Calculated properties

* InAl2PSb2 [Imm2]: PET-OMat-S+D3(BJ) (machine-learned potential) volume 28 Å³/atom
* ordered GaP0.5As0.5 [P21/m]: PBEsol volume 22 Å³/atom
* ScIn2GaAl3N7 [Cm]: PBEsol volume 12 Å³/atom
* Rb3Li3Zn2CdS6 [F222]: r2SCAN volume 23 Å³/atom